Simulation summary

Formula  Space group  Case  Theory  Remark  Total magnetic moment per atom [μB/atom]
Ti5Co4Ag  P4/mmm  +1.5% uniaxial strain along [110], other dimensions held  DFT-PBEsol  doubtful  0.27